Simulation summary

tetragonal Gd2YbSnC (space group P4/mmm)
functional: r²SCAN
formation energy per atom: -0.68 eV per atom

tetragonal BaCo2Se2 (space group I4/mmm)
functional: r²SCAN
largest local moment: 1.96 Bohr magnetons

tetragonal Sr2NbMoO6 (space group I4/m)
functional: HSE
net spin moment: 0.00 μB per atom

rhombohedral BaTi(BO3)2 (space group R-3c)
functional: r²SCAN+rVV10
formation energy per atom: -3.10 eV per atom

tetragonal CdFeS2 (space group I-42d)
functional: r²SCAN
largest local moment: 3.24 Bohr magnetons
magnetization: 0.00 T

tetragonal BaSrS4 (space group P4/nbm)
functional: r²SCAN+rVV10
ρ_calc: 3.85 g/cm3
formation energy ΔE_cp relative to the most competing phases: 51 meV/atom
cohesive energy (E_coh): 4.41 eV per atom

monoclinic LiFe2F6 (space group P2)
functional: r²SCAN+U
formation energy per atom: -2.71 eV per atom

tetragonal CoTiSb2O6 (space group I-42d)
functional: r²SCAN+U
formation energy per atom: -1.94 eV per atom